{"formula": "A-type lanthanum(III) oxide", "case": "La-site Y adjacent to La-site Y, charge +1, spin 1/2, about Cs symmetry, nucleus: La with 7 O at 2.37 to 2.71 Å, 4.34 Å from the atom with the most spin", "xc": "PBEsol on HSE06 geometries", "remark": "the isotropic part lacks core polarization", "A_iso(¹³⁹La) [MHz]": 5.17, "b(¹³⁹La) (A∥ = a_iso + 2b) [MHz]": 7.89}